Crystal & Space group & Case & Theory & Remark & Result \\
\hline
In2Ga3As3Sb2 & Cm, #8 & neutral In on the Ga site (In_{Ga}) (next to 3 As and 1 Sb), relative to the pure elements, supercell of 30 atoms & GGA-PBEsol & - & formation energy E_f 0.16 eV \\
Sr2Mg6Zn3 & P-62m, #189 & (10-10) face, slab thickness = 7.4 Å & HSE & - & DOS near E_F (about ±0.2 eV) 0.705 states/eV per atom \\
Bi2Sb2S3Se3 & Pmc21, #26 & two-dimensional (2D) nanosheet, 2 ML & r²SCAN+D3(BJ) & doubtful & directionally averaged hole effective mass (harmonic mean) 0.526 m_0 \\
PtCu8 & I4/mmm, #139 & neutral C interstitial (C_{i}), 27-site supercell, μ_Cu at the Cu-rich limit & PET-OMat-S (machine-learned potential) & - & formation energy E_f 2.47 eV \\
PbCdZn2Se4 & I-4, #82 & Ag at the Pb position (Ag_{Pb}), substitution level 1/4 & GGA-PBEsol & - & computed widest gap in the density of states around E_F 0.720 eV; computed ε(lowest unoccupied) − ε(highest occupied) 0.000 eV \\
MgNi2O4 & I41/amd, #141 & Ga at the Mg position (Ga_{Mg}), substitution level 1/4 & r²SCAN & - & unit cell dimension a 5.633 Å; unit-cell edge length c 8.717 Å; ⟨d_NN⟩ (dopant site, 4-fold coordination) 1.869 Å; atomic volume change ΔΩ/Ω_0 -0.148 % \\
Hf2CrN3 & Immm, #71 & - & GGA-PBEsol & - & DOS near E_F (about ±0.2 eV) 0.305 states/eV per atom; near-E_F spin polarization -24.68 %; G_H 148.6 GPa; VRH Young's modulus 375.2 GPa; maximum site-projected spin moment 2.146 Bohr magnetons; Poisson's ratio ν_H in the Hill approximation 0.262 \\
NbSe5 & Cmcm & - & HSE06+D3(BJ) & - & computed band gap E_g 0.00 eV \\
Sr2SnO4 & P42/ncm & Lu substituting for Sn, 1 in 4 & r²SCAN & - & total spin magnetic moment of the cell 1.001 Bohr magnetons; maximum site-projected spin moment 0.232 Bohr magnetons \\
TaNbW2 & P4/mmm, #123 & - & HSE & doubtful: it includes the strain energy of another functional's geometry & heat of formation -0.07 eV per atom \\
LaNi3Cu & Imma, #74 & neutral vacancy on the Ni sublattice (V_{Ni}) (8-fold site), 30 atoms per supercell & HSE & - & DOS near E_F (about ±0.4 eV) 0.357 states/eV per atom \\
TiNb3CN3 & Pm-3m & neutral C vacancy, 32-atom cell, from the pure elements & SCAN+rVV10 & doubtful: it includes the strain energy of another functional's geometry & formation energy E_f -0.19 eV \\
MgScTi4Ni6 & I4/mmm, #139 & - & MACE-MPA-0 (machine-learned potential) & - & heat of formation -0.39 eV per atom \\
Hf3PTe3 & P21/m, #11 & (010) face, slab thickness = 3.8 Å & r²SCAN & - & computed band gap E_g 0.00 eV \\
Cu2Ge & P4/nmm, #129 & neutral Ge interstitial (Ge_{i}), 24 atoms per supercell & r²SCAN & - & DOS near E_F (about ±0.4 eV) 0.282 states/eV per atom \\
Sc2Te3 & R-3c & (10-11) surface, 8.9 Å film & HSE & doubtful: it includes the strain energy of another functional's geometry & specific surface energy 0.70 J/m² \\